| crystal | space group | functional | result |
|---|---|---|---|
| Sr<sub>4</sub>BaZn | P4/mmm, #123 | DFT-LDA | density of states within about 0.4 eV of the Fermi level 1.256 states/eV per atom |
| CaHgBr<sub>2</sub> | R-3m, #166 | DFT (PBEsol) | bulk modulus 8 GPa |